Computed values

- Cs4BiSbO5 (space group Cm): SCAN+rVV10 (remark: doubtful: it includes the strain energy of another functional's geometry) mixing enthalpy with respect to Cm Cs4Sb2O5 and Cm Cs4Bi2O5 -3.223 meV per atom